[harmonic transition-state theory on rev-vdW-DF2] reaction Rh(EtCp)(chd)* → Rh(chd)* + (EtCp)* on Rh(100), chd: 1,3-cyclohexadiene (remark: this method missed its lab check on barriers; the path may rise further; only an estimate, as no saddle converged): log10 of the forward rate constant in s⁻¹ (200 °C) = 10.5, log10 of the forward rate constant in s⁻¹ (300 °C) = 10.8, log10 of the forward rate constant in s⁻¹ (400 °C) = 11.0, log10 of the backward rate constant in s⁻¹ (300 °C, per site at unit coverages) = -13.9, log10 of the reaction probability per collision from the gas (300 °C) = 0.0
[harmonic transition-state theory on RPBE//rev-vdW-DF2] reaction MoCp(CO)2(NO)* → MoCp(CO)2* + NO* on Mo(321) precovered with 1.8 (Cp) per nm², 1.67 nm² cell (remark: an adsorbed state may be short-lived; the saddle has no imaginary mode on a rigid slab; may be too fast, as any rise to the separated fragments isn't counted): log10 of the forward rate constant in s⁻¹ (200 °C) = 1.7, log10 of the forward rate constant in s⁻¹ (300 °C) = 3.6, log10 of the forward rate constant in s⁻¹ (400 °C) = 5.0
[harmonic transition-state theory on optB88-vdW//rev-vdW-DF2] cleavage of SiH2I2* into SiH2I* + I* on a NbSi2(10-12) slab terminated by Si and pre-covered by 7.8 CH3O per nm², 1.53 nm² cell (remark: the same calculation in rev-vdW-DF2 missed its lab check on clean surfaces' barriers; the surface itself rearranges; it may split as it lands; the saddle has no imaginary mode on a rigid slab; the layer rearranges into a higher form than its reference, and a lower one may exist): log10 of the forward rate constant in s⁻¹ (200 °C) = -19.9, log10 of the forward rate constant in s⁻¹ (300 °C) = -14.5, log10 of the forward rate constant in s⁻¹ (400 °C) = -10.7
[harmonic transition-state theory on r2SCAN+rVV10//rev-vdW-DF2] reaction AlH3(N(CH3)3)* → AlH3* + N(CH3)3* on Al-terminated RuAl(100) precovered with 13.0 F per nm², 1.07 nm² cell (remark: the same calculation in rev-vdW-DF2 missed its lab check on clean surfaces' barriers; the layer rearranges into a higher form than its reference, and a lower one may exist; an adsorbed state may be short-lived; the surface itself rearranges; only an estimate, as no saddle converged; may be too fast, as any rise to the separated fragments isn't counted): log10 of the forward rate constant in s⁻¹ (200 °C) = -1.1, log10 of the forward rate constant in s⁻¹ (300 °C) = 1.4, log10 of the forward rate constant in s⁻¹ (400 °C) = 3.1
[harmonic transition-state theory on r2SCAN+rVV10//rev-vdW-DF2] the reaction SiH2OH* → SiH2* + OH* on Si-terminated Mo5Si3(110) (remark: the same calculation in rev-vdW-DF2 missed its lab check on barriers): log10 of the forward rate constant in s⁻¹ (200 °C) = 2.9, log10 of the forward rate constant in s⁻¹ (300 °C) = 4.6, log10 of the forward rate constant in s⁻¹ (400 °C) = 5.8, log10 of the backward rate constant in s⁻¹ (300 °C, per site at unit coverages) = 8.2
[harmonic transition-state theory on RPBE//rev-vdW-DF2] dissociation of adsorbed Al(CH3CH(CH2)CH3)(CH3O) into adsorbed Al(CH3O) and adsorbed CH3CH(CH2)CH3 on Al-terminated D023-ZrAl3(110): log10 of the forward rate constant in s⁻¹ (200 °C) = 4.1, log10 of the forward rate constant in s⁻¹ (300 °C) = 5.6, log10 of the forward rate constant in s⁻¹ (400 °C) = 6.7, log10 of the backward rate constant in s⁻¹ (300 °C, per site at unit coverages) = 11.8
[harmonic transition-state theory on rev-vdW-DF2] the reaction CO2* → CO* + O* on Al/Co-terminated CoAl(110) precovered with 6.6 CO per nm², 0.91 nm² cell (remark: this method missed its lab check on clean surfaces' barriers; the layer rearranges into a higher form than its reference, and a lower one may exist): log10 of the forward rate constant in s⁻¹ (200 °C) = 9.9, log10 of the forward rate constant in s⁻¹ (300 °C) = 10.5, log10 of the forward rate constant in s⁻¹ (400 °C) = 10.9, log10 of the backward rate constant in s⁻¹ (300 °C, per site at unit coverages) = -1.4
[harmonic transition-state theory on RPBE//rev-vdW-DF2] reaction Ir(C2H4)2(Cp)* → Ir(cyclo[CCHCHCHCH])(C2H4)2* + H* on Ir(111) precovered with 5.6 CO per nm², 1.61 nm² cell (remark: may be too fast, as any rise to the separated fragments isn't counted; the reactant is unbound in this method, so this means little): log10 of the forward rate constant in s⁻¹ (200 °C) = 7.5, log10 of the forward rate constant in s⁻¹ (300 °C) = 8.5, log10 of the forward rate constant in s⁻¹ (400 °C) = 9.2
[harmonic transition-state theory on RPBE//rev-vdW-DF2] SiF4* → SiF3* + F* on Ru/Si-terminated CsCl-type RuSi(110) with 14.4 Si/nm² preadsorbed, 0.97 nm² cell: log10 of the forward rate constant in s⁻¹ (200 °C) = -2.9, log10 of the forward rate constant in s⁻¹ (300 °C) = -0.4, log10 of the forward rate constant in s⁻¹ (400 °C) = 1.4, log10 of the reaction probability per collision from the gas (300 °C) = -16.2
[harmonic transition-state theory on rev-vdW-DF2] the reaction SiH3Cl* → SiH2Cl* + H* on Si-terminated tetragonal MoSi2(112) precovered with 4.0 N(CH3)2 per nm², 1.24 nm² cell (remark: this method missed its lab check on clean surfaces' barriers): log10 of the forward rate constant in s⁻¹ (200 °C) = 4.3, log10 of the forward rate constant in s⁻¹ (300 °C) = 5.5, log10 of the forward rate constant in s⁻¹ (400 °C) = 6.4, log10 of the backward rate constant in s⁻¹ (300 °C, per site at unit coverages) = 2.5, log10 of the reaction probability per collision from the gas (300 °C, if the layer doesn't block it) = -7.4
[harmonic transition-state theory on r2SCAN+rVV10//rev-vdW-DF2] dissociation of adsorbed Zr(CH3)2 into adsorbed Zr(CH2)(CH3) and adsorbed H on the Si-terminated (021) surface of ZrSi2 (c < a < b setting) (remark: the same calculation in rev-vdW-DF2 missed its lab check on barriers): log10 of the forward rate constant in s⁻¹ (200 °C) = 5.1, log10 of the forward rate constant in s⁻¹ (300 °C) = 6.3, log10 of the forward rate constant in s⁻¹ (400 °C) = 7.2, log10 of the backward rate constant in s⁻¹ (300 °C, per site at unit coverages) = -1.5
[harmonic transition-state theory on rev-vdW-DF2] reaction Cu(Cp)* → Cu(cyclo[CCHCHCHCH])* + H* on Cu(111) (remark: this method missed its lab check on barriers): log10 of the forward rate constant in s⁻¹ (200 °C) = -2.1, log10 of the forward rate constant in s⁻¹ (300 °C) = 0.6, log10 of the forward rate constant in s⁻¹ (400 °C) = 2.4
[harmonic transition-state theory on rev-vdW-DF2] surface reaction cyclo[C(CH2CH3)(SiI3)CHCHCHCH]* → (EtCp)* + SiI3* over Ni/Si-terminated NiSi(010), axis setting b < a < c (remark: this method missed its lab check on barriers; the surface itself rearranges): log10 of the forward rate constant in s⁻¹ (200 °C) = 8.1, log10 of the forward rate constant in s⁻¹ (300 °C) = 9.2, log10 of the forward rate constant in s⁻¹ (400 °C) = 10.0, log10 of the reaction probability per collision from the gas (300 °C) = 0.0
[harmonic transition-state theory on RPBE//rev-vdW-DF2] the reaction AlCl2F* → AlClF* + Cl* on Al-terminated NiAl(100): log10 of the forward rate constant in s⁻¹ (200 °C) = 10.8, log10 of the forward rate constant in s⁻¹ (300 °C) = 11.2, log10 of the forward rate constant in s⁻¹ (400 °C) = 11.5, log10 of the backward rate constant in s⁻¹ (300 °C, per site at unit coverages) = 10.0, log10 of the reaction probability per collision from the gas (300 °C) = 0.0
[harmonic transition-state theory on RPBE//rev-vdW-DF2] decomposition of surface-bound CH3CH2I to surface-bound C2H5 and I on Ru(0001) with 9.8 coadsorbed O atoms per nm², 1.02 nm² cell (remark: a structure isn't fully relaxed): log10 of the forward rate constant in s⁻¹ (200 °C) = 6.5, log10 of the forward rate constant in s⁻¹ (300 °C) = 7.8, log10 of the forward rate constant in s⁻¹ (400 °C) = 8.7
[harmonic transition-state theory on r2SCAN+rVV10//rev-vdW-DF2] the reaction Ni(CH2CHCH2)2* → Ni(CH2CHCH2)(CH2CHCH)* + H* on Ni-terminated δ-Ni2Si(100) (axes b < a < c) precovered with 22.9 Ni per nm², 1.05 nm² cell (remark: the same calculation in rev-vdW-DF2 missed its lab check on clean surfaces' barriers; may include the slab's own magnetism; close to its periodic image, so may depend on the cell's size; an adsorbed state may be short-lived; the program warned about an electronic state; may be too fast, as any rise to the separated fragments isn't counted): log10 of the forward rate constant in s⁻¹ (200 °C) = 9.9, log10 of the forward rate constant in s⁻¹ (300 °C) = 10.4, log10 of the forward rate constant in s⁻¹ (400 °C) = 10.7
[harmonic transition-state theory on r2SCAN+rVV10//rev-vdW-DF2] *SiCl3I → *SiCl3 + *I on the Co/Si-terminated CoSi2(110) facet (remark: the same calculation in rev-vdW-DF2 missed its lab check on barriers): log10 of the forward rate constant in s⁻¹ (200 °C) = 7.7, log10 of the forward rate constant in s⁻¹ (300 °C) = 8.5, log10 of the forward rate constant in s⁻¹ (400 °C) = 9.1, log10 of the backward rate constant in s⁻¹ (300 °C, per site at unit coverages) = -4.3, log10 of the reaction probability per collision from the gas (300 °C) = -1.6
[harmonic transition-state theory on RPBE//rev-vdW-DF2] the reaction Pt(PF3)* → Pt* + PF3* on Si-terminated PtSi(011) (axes b < a < c) precovered with 12.7 Pt per nm², 1.58 nm² cell (remark: the surface itself rearranges; the layer rearranges into a lower form than its reference; an adsorbed state may be short-lived; the layer has a lower arrangement that the search missed; the barrier may be far too high, as the path may not begin at the reactant's lowest pose; counts from the reactant's rearranged layer; the top may be too high, as its layer is in a higher form than the reactant's; the layer is metastable; only an estimate, as no saddle converged): log10 of the forward rate constant in s⁻¹ (200 °C) = 5.6, log10 of the forward rate constant in s⁻¹ (300 °C) = 6.7, log10 of the forward rate constant in s⁻¹ (400 °C) = 7.5
[harmonic transition-state theory on RPBE//rev-vdW-DF2] reaction HfCpNCl2* → HfNCl2* + (Cp)* on Hf/N-terminated HfN(100) (remark: the saddle is mainly another motion than the bond's breaking): log10 of the forward rate constant in s⁻¹ (200 °C) = -2.1, log10 of the forward rate constant in s⁻¹ (300 °C) = 0.8, log10 of the forward rate constant in s⁻¹ (400 °C) = 2.8, log10 of the backward rate constant in s⁻¹ (300 °C, per site at unit coverages) = -0.9
[harmonic transition-state theory on r2SCAN+rVV10//rev-vdW-DF2] dissociation of adsorbed CHCHCHC into adsorbed CCHCHC and H on Pt(111) (remark: the same calculation in rev-vdW-DF2 missed its lab check on barriers): log10 of the forward rate constant in s⁻¹ (200 °C) = 10.9, log10 of the forward rate constant in s⁻¹ (300 °C) = 11.3, log10 of the forward rate constant in s⁻¹ (400 °C) = 11.5, log10 of the backward rate constant in s⁻¹ (300 °C, per site at unit coverages) = 6.8
[harmonic transition-state theory on rev-vdW-DF2] reaction Al(C2H5)3* + CuCl* → Al(C2H5)3Cl* + Cu* on Al/Cu-terminated θ-CuAl2(101) (remark: this method missed its lab check on barriers; the path's real top is probably higher; only an estimate, as no saddle converged): log10 of the forward rate constant in s⁻¹ (200 °C, per site at unit coverages) = 1.4, log10 of the forward rate constant in s⁻¹ (300 °C, per site at unit coverages) = 3.2, log10 of the forward rate constant in s⁻¹ (400 °C, per site at unit coverages) = 4.5, log10 of the backward rate constant in s⁻¹ (300 °C, per site at unit coverages) = 4.6
[harmonic transition-state theory on RPBE//rev-vdW-DF2] reaction Hf(CH3O)(MeCp)2* → Hf(MeCp)2* + CH3O* on Si-terminated HfSi(210) (axes b < c < a): log10 of the forward rate constant in s⁻¹ (200 °C) = 1.8, log10 of the forward rate constant in s⁻¹ (300 °C) = 3.8, log10 of the forward rate constant in s⁻¹ (400 °C) = 5.2, log10 of the backward rate constant in s⁻¹ (300 °C, per site at unit coverages) = 9.4
[harmonic transition-state theory on RPBE//rev-vdW-DF2] the reaction AlH2(acac)* → AlH2* + acac* on Al-terminated Ni2Al3(10-11), acac: acetylacetonate (remark: a bond is so stretched that an adsorbate may be little more than its pieces; the saddle has no imaginary mode on a rigid slab; the barrier may be far too high, as the path may not begin at the reactant's lowest pose): log10 of the forward rate constant in s⁻¹ (200 °C) = 3.4, log10 of the forward rate constant in s⁻¹ (300 °C) = 5.1, log10 of the forward rate constant in s⁻¹ (400 °C) = 6.3
[harmonic transition-state theory on RPBE//rev-vdW-DF2] step Al(C2H5)2* → Al(C2H5)* + C2H5* on the (001) surface of η2-CuAl (b < c < a) with Al/Cu termination: log10 of the forward rate constant in s⁻¹ (200 °C) = 9.7, log10 of the forward rate constant in s⁻¹ (300 °C) = 10.3, log10 of the forward rate constant in s⁻¹ (400 °C) = 10.7, log10 of the backward rate constant in s⁻¹ (300 °C, per site at unit coverages) = 5.7